First-principles data

HSE06 predicts that AgCuSe$_4$SiZn [I$\bar{4}$, tetragonal] (-0.5% biaxial strain in the (100) plane) has an atomic volume of 22.9 Å³ per atom. r2SCAN gives SrScAu2Ga2 [P-3m1] a N(E) within ~0.2 eV of E$_F$ of 0.432 states/eV per atom. HSE06 gives Zr3Mo [Immm] a N(E) within ~0.2 eV of E$_F$ of 0.718 states/eV per atom and a ⟨v$_F$⟩ of 4.506 10⁵ m/s. HSE06 gives Cd$_4$SeTe$_4$Zn [Imm2, orthorhombic] a lowest optical phonon frequency at Γ (imaginary shown as negative) of 31.36 cm^-1. LDA gives TaTiW$_8$ [P$\bar{1}$, triclinic] (remark: doubtful: it includes the strain energy of another functional's geometry) a ΔE$_{mix}$ vs. C2/m TiW$_4$ and C2/m TaW$_4$ of -4.032 meV/atom. HSEsol predicts that Ag$_4$LaY [F$\bar{4}$3m, cubic] has a N(E) within ~0.2 eV of E$_F$ of 0.781 states/eV per atom. LDA gives Ga$_2$Mn$_6$Si$_3$Sn [Cmmm, orthorhombic] a magnetization M of 0.77 μB/atom. PBEsol gives MoN [P6$_3$/mmc, hexagonal] (+0.75% uniaxial strain along [0001]) a resistivity ρ at 300 K of 15.2 μΩ cm. rev-vdW-DF2 gives AgGaSTe [I2$_1$2$_1$2$_1$, orthorhombic] a calculated minimum vertical band gap of 0.551 eV. BEEF-vdW gives Au$_3$S$_3$TaTe [R3m, rhombohedral] a conduction-band effective mass of 0.25 m_0. PBEsol predicts that Al$_2$Ga$_2$PSb$_3$ [Amm2, orthorhombic] has a Hill-averaged shear modulus G$_H$ of 32.11 GPa, an E$_{Hill}$ of 81.22 GPa, a Poisson's ratio ν$_H$ in the Hill approximation of 0.265, an empirical Vickers hardness estimate of 4.848 GPa, a polycrystalline longitudinal sound velocity of 4.667 km s⁻¹ and a v$_t$ (polycrystal) of 2.639 km s⁻¹. MACE-MPA-0 (machine-learned potential) gives Ni$_5$Ta [Cmmm, orthorhombic] an atomic volume of 11.9 Å³ per atom. HSE06 predicts that L12 HfPt$_3$ (-2.25% biaxial strain in the (001) plane, other dimensions held) has a N(E) within ~0.2 eV of E$_F$ of 0.044 states/eV per atom, an E(ε) − E(0) of 30.58 meV/atom and an average of the two in-plane principal stresses (tension taken as positive) of -14.45 GPa. HSEsol predicts that CoIn$_4$IrSr$_2$ [Amm2, orthorhombic] has a calculated VBM–CBM gap of 0.00 eV. PBEsol gives AlCuMo [P4/nmm, tetragonal] an in-plane ρλ product of 13.37 10⁻¹⁶ Ω m², a (ρλ)_c of 47.28 10⁻¹⁶ Ω m², a Poisson's ratio ν$_H$ in the Hill approximation of 0.286, a polycrystalline longitudinal sound velocity of 6.158 km s⁻¹, a v$_t$ (polycrystal) of 3.369 km s⁻¹ and a Debye temperature derived from elastic moduli of 465.8 K. PBEsol gives AuCu$_2$Zn [I4/mmm, tetragonal] an atomic volume of 13.3 Å³ per atom. r2SCAN+D3(BJ) gives CsLi$_2$RbS$_2$ [P4mm, tetragonal] an enthalpy of formation of -1.46 eV per atom. PBEsol predicts that AuGa$_7$ [Fm$\bar{3}$m, cubic] has a N(E) within ~0.2 eV of E$_F$ of 0.334 states/eV per atom. PBEsol gives KNa2H2F [Amm2] a mean clamped-ion dielectric constant of 2.686 and a long-wavelength index of refraction (isotropic average) of 1.639. PBEsol predicts that AlN$_4$Sc$_2$Y [Pm, monoclinic] has a v$_t$ (polycrystal) of 3.422 km s⁻¹ and a Debye temperature derived from elastic moduli of 482.9 K. vdW-DF-C09 predicts that CaCuLaRu [Amm2, orthorhombic] has an enthalpy of formation of -0.08 eV per atom. rVV10 predicts that PtS$_6$Sn$_2$ [P$\bar{3}$m1, trigonal] (remark: without LO-TO splitting) has a top zone-centre optical mode of 337 cm^-1. PBEsol gives Cu$_2$InRh [Cmmm, orthorhombic] an atomic volume of 14.0 Å³ per atom. r2SCAN predicts that InTaTi$_2$ [P4/mmm, tetragonal] (remark: without LO-TO splitting) has a top zone-centre optical mode of 254 cm^-1. AM05 gives HfTi5W2Zn4 [I4/mmm] (remark: doubtful: it includes the strain energy of another functional's geometry) an enthalpy of formation of -0.16 eV per atom. PET-OMat-S (machine-learned potential) gives Al$_4$P$_2$Sb$_3$Sc [P1, triclinic] a Hill-averaged shear modulus G$_H$ of 21.49 GPa, an E$_{Hill}$ of 57.08 GPa, an ω$_{max}$(Γ) of the simulation cell of 389.2 cm^-1, a ΔE$_{mix}$ vs. I$\bar{4}$ ScAl$_4$P$_5$ and I$\bar{4}$ ScAl$_4$Sb$_5$ of 29.00 meV/atom, a Poisson's ratio ν$_H$ in the Hill approximation of 0.328 and a polycrystalline longitudinal sound velocity of 4.853 km s⁻¹. PBEsol gives AlNY$_3$ [Pm$\bar{3}$m, cubic] (+0.8% biaxial strain in the (111) plane) a resistivity ρ at 300 K of 23.7 μΩ cm. BEEF-vdW gives NaTlS2 [R-3m] an enthalpy of formation of -0.58 eV per atom. rev-vdW-DF2 predicts that GaGeNb$_2$Sb$_2$ [P$\bar{4}$m2, tetragonal] has an enthalpy of formation of -0.27 eV per atom. r2SCAN predicts that Ba2AlO3Cl [P4/nmm] has a conduction-band effective mass of 0.59 m_0. r2SCAN predicts that Mo$_5$Nb$_2$W [I4/mmm, tetragonal] has a N(E) within ~0.4 eV of E$_F$ of 0.488 states/eV per atom, an ω$_{max}$(Γ) of the simulation cell of 275.0 cm^-1 and a ΔE$_{mix}$ vs. P4/mmm NbW$_3$ and P4/mmm NbMo$_3$ of -11.82 meV/atom. PBEsol gives LiCuSc2S4 [I-42m] a Hill-averaged shear modulus G$_H$ of 11.66 GPa, an E$_{Hill}$ of 32.70 GPa, an elastic stiffness coefficient c$_{11}$ of 69.56 GPa, an elastic stiffness coefficient c$_{12}$ of 55.27 GPa and an elastic stiffness coefficient c$_{13}$ of 49.63 GPa.